Computed values

Task: estimate the HISS result for tetragonal PdLaGe2Si [I4mm] (+2% biaxial strain in the (100) plane, other dimensions held).
Answer: calculated energy band gap 0.00 eV